Computed values

Li2AgF3 in P-3m1 (at 6 GPa) was studied in PBEsol, where its onset of strong absorption (10 per μm) equals 3.800 eV, its reflectance at 589 nm equals 9.864 %, its refractive index at 589 nm equals 1.916, its extinction coefficient at 589 nm equals 0.000, its refractive index at 193 nm equals 1.306 and its extinction coefficient at 193 nm equals 0.673.